In₃La (space group Pm3̄m) by PBEsol → phonon-limited resistivity at 300 K along the best direction 16.00 μΩ cm, ratio of the highest to the lowest resistivity by direction 1.00, phonon-limited resistivity at 77 K by Ziman's formula 3.33 μΩ cm, rise of the phonon-limited resistivity with temperature at 300 K 0.34 % per K, Drude lifetime of the electrons at 300 K 9.0 fs, plasma energy in PBEsol 5.82 eV
PdNa₂F (space group R3̄m) by PBEsol → phonon-limited resistivity at 300 K along the best direction 9.06 μΩ cm, ratio of the highest to the lowest resistivity by direction 13.23, phonon-limited resistivity at 77 K by Ziman's formula 2.81 μΩ cm, rise of the phonon-limited resistivity with temperature at 300 K 0.35 % per K, Drude lifetime of the electrons at 300 K 22.3 fs, plasma energy in PBEsol 4.09 eV
Ni₂CaSi₂ (space group I4/mmm) by PBEsol → phonon-limited resistivity at 300 K along the best direction 11.62 μΩ cm, ratio of the highest to the lowest resistivity by direction 1.11, resistivity at 300 K of a square wire 8 nm wide 21.4 μΩ cm
Bi₂Th₂AsSe (space group P4mm) by PBEsol → phonon-limited resistivity at 300 K along the best direction 7.26 μΩ cm, ratio of the highest to the lowest resistivity by direction 108.32, phonon-limited resistivity at 77 K by Ziman's formula 2.16 μΩ cm, rise of the phonon-limited resistivity with temperature at 300 K 0.346 % per K, Drude lifetime of the electrons at 300 K 19.3 fs, plasma energy in PBEsol 4.84 eV
Ru₂ThSi₂ (space group I4/mmm) by PBEsol → phonon-limited resistivity at 300 K along the best direction 10.82 μΩ cm, ratio of the highest to the lowest resistivity by direction 2.74, phonon-limited resistivity at 77 K by Ziman's formula 2.92 μΩ cm, rise of the phonon-limited resistivity with temperature at 300 K 0.37 % per K, Drude lifetime of the electrons at 300 K 13.3 fs, plasma energy in PBEsol 4.43 eV
β-zirconium monosilicide (space group Cmcm) by r2SCAN → phonon-limited resistivity at 300 K along the best direction 11.42 μΩ cm, ratio of the highest to the lowest resistivity by direction 1.31, phonon-limited resistivity at 77 K by Ziman's formula in r2SCAN 1.29 μΩ cm, rise of the phonon-limited resistivity with temperature at 300 K in r2SCAN 0.403 % per K, Drude lifetime of the electrons at 300 K in r2SCAN 27.1 fs, plasma energy in r2SCAN 3.67 eV
CaRuBH (space group P4/nmm) by PBEsol → phonon-limited resistivity at 300 K along the best direction 40.05 μΩ cm, ratio of the highest to the lowest resistivity by direction 7.47, phonon-limited resistivity at 77 K by Ziman's formula 6.93 μΩ cm, rise of the phonon-limited resistivity with temperature at 300 K 0.41 % per K, Drude lifetime of the electrons at 300 K 16.5 fs, plasma energy in PBEsol 2.30 eV
Ru₅B₇ (space group P6̄m2) by r2SCAN → phonon-limited resistivity at 300 K along the best direction 4.93 μΩ cm, ratio of the highest to the lowest resistivity by direction 2.21, phonon-limited resistivity at 77 K by Ziman's formula in r2SCAN 0.40 μΩ cm, rise of the phonon-limited resistivity with temperature at 300 K in r2SCAN 0.46 % per K, Drude lifetime of the electrons at 300 K in r2SCAN 32.2 fs, plasma energy in r2SCAN 5.01 eV
Ni₂La₂I (space group P2₁/m) by PBEsol → phonon-limited resistivity at 300 K along the best direction 91.74 μΩ cm, ratio of the highest to the lowest resistivity by direction 2.73, phonon-limited resistivity at 77 K by Ziman's formula 24.70 μΩ cm, rise of the phonon-limited resistivity with temperature at 300 K 0.346 % per K, Drude lifetime of the electrons at 300 K 10.1 fs, plasma energy in PBEsol 2.02 eV
C11b Ni₂Ta by r2SCAN → phonon-limited resistivity at 300 K along the best direction 17.17 μΩ cm, ratio of the highest to the lowest resistivity by direction 1.21, phonon-limited resistivity at 77 K by Ziman's formula in r2SCAN 2.85 μΩ cm, rise of the phonon-limited resistivity with temperature at 300 K in r2SCAN 0.36 % per K, Drude lifetime of the electrons at 300 K in r2SCAN 14.7 fs, plasma energy in r2SCAN 4.27 eV
rocksalt thorium monocarbide by PBEsol → phonon-limited resistivity at 300 K along the best direction 34.19 μΩ cm, ratio of the highest to the lowest resistivity by direction 1.00, phonon-limited resistivity at 77 K by Ziman's formula 2.75 μΩ cm, rise of the phonon-limited resistivity with temperature at 300 K 0.41 % per K, Drude lifetime of the electrons at 300 K 8.2 fs, plasma energy in PBEsol 4.17 eV
AlZnPt₄Si (space group P4/mmm) by r2SCAN → phonon-limited resistivity at 300 K along the best direction 3.19 μΩ cm, ratio of the highest to the lowest resistivity by direction 1.73, phonon-limited resistivity at 77 K by Ziman's formula in r2SCAN 0.76 μΩ cm, rise of the phonon-limited resistivity with temperature at 300 K in r2SCAN 0.364 % per K, Drude lifetime of the electrons at 300 K in r2SCAN 24.3 fs, plasma energy in r2SCAN 6.74 eV